Calculations on the surface reaction Ru(cyclo[CCHCHCHCHCH])_ads → Ru_ads + cyclo[CCHCHCHCHCH]_ads on Ru(10-15) with rev-vdW-DF2 (remark: this method puts whole depositions too far uphill) yield a reaction energy relative to isolated adsorbed species, without coadsorbate interactions of -0.08 eV.
With rev-vdW-DF2//r2SCAN+rVV10, we obtain for the etch step *MoOF2 + *F → MoOF3(g) (the Mo is an adatom, and takes F from the terrace) on Mo(110) with 8.0 F per nm² on its terrace (1.12 nm² cell) (remark: not checked against measurements; a structure isn't fully relaxed) a reaction energy with the adsorbed products as the final state of 0.21 eV and an E(adsorbed product, lowest form found) − E(reactant state) of -0.13 eV.
Calculations on the reaction BuNH2 → C4H10N* + H* (by N-H scission; BuNH2 = butylamine) on bare tungsten(110) (1.13 nm² cell) with rev-vdW-DF2//r2SCAN+rVV10 (remark: not checked against measurements) yield a reaction energy with the products still adsorbed, referenced to the separated reactants of -2.35 eV.
Calculations on cyclo[CCH2CH2CHCH(O)CH2CH2CH]* + O* → cyclo[CCCH2CH2CH(O)CHCH2CH2]* + OH* on Ir(211) with optB88-vdW//rev-vdW-DF2 (remark: not checked against measurements) yield a reaction energy relative to isolated adsorbed species, without coadsorbate interactions of -0.23 eV.
Calculations on the reaction Si-Si + H2 → Si-H + H-Si of one molecule with one Si-Si bond in hydrogenated amorphous silicon, with 10% H (modelled as H12Si108) (at one 2.44 Å bond picked as typical, with the attacked Si bonded to 4 Si, and the leaving Si to 4 Si at angles of 99°, 107° and 132° to the bond) with r2SCAN+rVV10 (remark: this method missed its lab check on reaction energies; a learned potential made the glass; some cells of the glass have a lower form) yield a net reaction energy E_rxn (reference: molecule in vacuum and empty glass matrix, negative values favorable) of 0.73 eV.
With RPBE//rev-vdW-DF2, we obtain for the reaction Al(CH3CH(CH2)CH3)(Cp)* → Al(CH3CH(CH2)CH3)* + (Cp)* on Al-terminated θ-CuAl2(001) (remark: this method puts whole depositions too far uphill; a bond is so stretched that an adsorbate may be little more than its pieces) a reaction energy relative to isolated adsorbed species, without coadsorbate interactions of -0.38 eV.
Calculations on the surface reaction SiH2I2(a) → SiH2I(a) + I(a) on the Si termination of CoSi2(111) in the presence of 16.1 preadsorbed Si atoms per nm² (1.12 nm² cell) with RPBE//rev-vdW-DF2 (remark: not checked against measurements) yield a reaction energy relative to isolated adsorbed species, without coadsorbate interactions of -0.95 eV.
With optB88-vdW//r2SCAN+rVV10, we obtain for the reaction N-H* + RuCpEt(CO)2 → N-RuEt(CO)2* + CpH (RuCpEt(CO)2 = dicarbonyl(cyclopentadienyl)(ethyl)ruthenium) at a full inhibitor layer of acetylacetone (enol) (bound by Hacac + NH2* → C5H7O2* + NH3; 3.4 per nm²), less one molecule per cell, on a-Si3N4 surface bearing 4.3 NH2 groups and 4.3 NH groups per nm² (1.16 nm² cell) (remark: not checked against measurements; its edge-sharing tetrahedra may be unusually reactive; one patch of a glass that a learned potential made; the slab has a lower form) a reaction energy with the products still adsorbed, referenced to the separated reactants of 1.12 eV.
Calculations on the reaction O-H* + O-AlMe2* → (O)2AlMe* + CH4 (later ligand exchange; following O-H* + AlMe3 → O-AlMe2* + CH4; the grafted Al is bonded to one O and one OH of the surface) on amorphous SiO2 with 4.1 OH/nm² (1.45 nm² cell) with ωB97M-V//r2SCAN+rVV10 with a CCSD(T) cluster correction (remark: not checked against measurements; one patch of a glass that a learned potential made) yield a reaction energy with products at infinite separation of -0.71 eV, a ΔE(ads. products), pre-desorption reaction energy of -1.05 eV and an E_des of the gaseous product of 0.33 eV.
Calculations on the reaction Si-O + H2O → Si-OH + H-O of one molecule with one Si-O bond in amorphous organosilicate dielectric (SiCOH) containing one -CH3 group per silicon atom (simulated as Si22C22O33H66) (mean over 3 typical bonds) with rev-vdW-DF2 on r2SCAN+rVV10 geometries (remark: the same calculation in r2SCAN+rVV10 missed its lab check on reaction energies; the glass is a bond-switching model) yield a net reaction energy E_rxn (reference: molecule in vacuum and empty glass matrix, negative values favorable) of 0.07 eV.
With HSE06-D3(BJ)//r2SCAN+rVV10 with a ωB97M-V cluster correction, we obtain for the etch step (*Si)2(*SiCl)Si• + ClF3(g) → (*Si)2(*SiCl)SiF + ClF2(g) (the dangling bond taking F from ClF3) on Cl-Si(100) surface (2×1, 1 Cl on each dimer atom) (1.18 nm² cell) (remark: not checked against measurements; a structure isn't fully relaxed; other bonds change too) an E_rxn (non-interacting products minus non-interacting reactants) of -3.72 eV and a desorption energy of the gas-phase product of 2.87 eV.
With optB88-vdW//rev-vdW-DF2, we obtain for the decomposition of adsorbed OH to adsorbed atomic H and O on silicon-terminated PtSi(011) (b < a < c axis convention) (remark: not checked against measurements; the surface itself rearranges) a reaction energy relative to isolated adsorbed species, without coadsorbate interactions of 0.32 eV.